Simulation summary

silver substituting for cobalt at the coincidence interface between Si-terminated CoSi2(111) and Ta-terminated WC-type TaN(0001), areal solute density 1/0.86 nm⁻², commensurate 7:12 surface cells, θ = 10.9°, ε(TaN) = -2.2%, -2.2% by GGA-PBEsol (remark: not checked against measurements; an idealized interface, with no sites tried inside the TaN) => solute binding energy at the most stable site relative to a substitutional site in bulk CoSi2, negative if bound -0.67 eV
Mn substituting for Co at the coincidence interface of Si-terminated CoSi2(111) with two sheets of graphene, one solute atom per 1.10 nm², matched at 3:7 surface cells, rotated by 10.9°, graphene strained by 0.1% and 0.1% by r2SCAN+rVV10 (remark: not checked against measurements; an idealized interface, with no sites tried inside the graphene) => solute binding energy at the most stable site relative to a substitutional site in bulk CoSi2, negative if bound -0.45 eV
Al substituting for Si at the coincidence interface of Si-terminated CoSi2(111) with bcc Ta(110), one solute atom per 1.22 nm², matched at 5:8 surface cells, rotated by 24.7°, Ta strained by 0.5% and -1.5% by GGA-PBEsol (remark: not checked against measurements; an idealized interface, with no sites tried inside the Ta) => solute binding energy at the most stable site relative to a substitutional site in bulk CoSi2, negative if bound -0.34 eV
Cl substituting for Co at the Σ3 (112)[1-10] symmetric tilt grain boundary in fluorite CoSi2, substituting for Co 1.1 Å from the boundary plane, one solute atom per 1.04 nm² by r²SCAN (remark: not checked against measurements) => energy change on moving the solute from a substitutional site in bulk CoSi2 to the segregation site -0.38 eV